Simulation summary

[r²SCAN] monoclinic CuVMo3S8 (space group P21/c), face: (0 1 3): share of the equilibrium shape on {013} = 3 %